r²SCAN gives MgHgS2 (P-4m2) a directionally averaged hole effective mass (harmonic mean) of 0.425 m₀.